Calculations on Pm-3m SrTiO3(100) on P31c Si3N4(10-10), fit 2 with r2SCAN+rVV10 with HSE06 band edges yield a band offset VBM(SrTiO3) − VBM(Si3N4) of -0.498 eV and a band offset CBM(SrTiO3) − CBM(Si3N4) of -3.31 eV.
With r2SCAN+rVV10 with HSE06 band edges, we obtain for the KSmS2(0001)/trigonal lanthanum oxide (0001) interface (remark: 4f levels left out) a band offset VBM(KSmS2) − VBM(La2O3) of 3.20 eV and a band offset CBM(KSmS2) − CBM(La2O3) of 1.01 eV.
Calculations on the RbSmS2(0001)/Mg3Nb6O11(10-10) interface with r2SCAN+rVV10 with HSE06 band edges (remark: 4f levels left out) yield a band offset VBM(RbSmS2) − VBM(Mg3Nb6O11) of 0.508 eV and a band offset CBM(RbSmS2) − CBM(Mg3Nb6O11) of 2.42 eV.
Calculations on the calcium fluoride (110)/Ga2AsP(100) [zincblende (110)] interface with r2SCAN+rVV10 with HSE06 band edges yield a band offset VBM(CaF2) − VBM(Ga2AsP) of -5.49 eV and a band offset CBM(CaF2) − CBM(Ga2AsP) of 2.24 eV.
Calculations on the rhombohedral barium titanate (11-20)/aluminum fluoride (10-14) interface with r2SCAN+rVV10 with HSE06 band edges yield a band offset VBM(BaTiO3) − VBM(AlF3) of 3.90 eV and a band offset CBM(BaTiO3) − CBM(AlF3) of -3.18 eV.
With r2SCAN+rVV10 with HSE06 band edges, we obtain for P4/nmm Bi2OS2(001) on Fm-3m MgSe(100) a band offset VBM(Bi2OS2) − VBM(MgSe) of -0.160 eV and a band offset CBM(Bi2OS2) − CBM(MgSe) of -1.76 eV.
With r2SCAN+rVV10 with HSE06 band edges, we obtain for the KAs(001)/tantalum oxynitride (11-1) interface a band offset VBM(KAs) − VBM(TaON) of 2.91 eV and a band offset CBM(KAs) − CBM(TaON) of 1.18 eV.
With r2SCAN+rVV10 with HSE06 band edges, we obtain for the silica(100) [P41212]/barium selenide (100) interface a band offset VBM(SiO2) − VBM(BaSe) of -3.02 eV and a band offset CBM(SiO2) − CBM(BaSe) of 1.87 eV.